| Compound | Symmetry | Case | Method | Remark | Result |
|---|---|---|---|---|---|
| Ba3RuSb2O6 | P-3m1 | - | WC | - | DOS within ~0.4 eV of E_F 0.380 states/eV per atom |
| TiCoPtAl | P4222 | - | MS-PBEl | - | formation enthalpy -0.74 eV/atom |
| Al₂Ni₅Zn | Cmmm | - | TASK | - | reflectance (589 nm) 64.60 %; refractive index n (λ = 589 nm) 2.197; Im(ñ) at 589 nm 3.821; refractive index n (λ = 193 nm) 1.500; Im(ñ) at 193 nm 1.867 |
| BaO₃Pt | P6₃/mmc | - | OFR2 | - | volume per atom 15.0 Å3/atom |
| BaCaHN | P6₃mc | - | PBEsol+D3 | - | formation enthalpy -0.60 eV/atom |
| Ni₂Pt₃ | P1̄ | antiferromagnetic order between adjacent (100) planes | DFT-PBEsol | - | volume per atom 13.3 Å3/atom |
| Cd₂Mg₃Te₆Zn | P4̄m2 | ε_[001] = +1%, uniaxial | DFT-HSE06 | - | volume per atom 33.5 Å3/atom |
| AsBaCaH | P6₃mc | - | DFT-HSE06 | - | volume per atom 28.4 Å3/atom |
| CuGa₂MnPd₄ | P4/mmm | at 6 GPa | LDA+SOC | - | DOS within ~0.4 eV of E_F 0.421 states/eV per atom; largest local magnetic moment (spin contribution) 3.488 Bohr magnetons; largest single-atom μ_orb (magnitude) 0.009 Bohr magnetons |
| FeMn₂Pt₃ | P3m1 | - | DFT-PBEsol | not the ground state | volume per atom 14.0 Å3/atom |
| CdBi2 | P-3m1 | - | mBEEF | - | volume per atom 30.8 Å3/atom |
| GdKSe₂ | R3̄m | in the unit cell of GdTlSe₂ | B3PW91 | - | theoretical energy band gap 2.87 eV |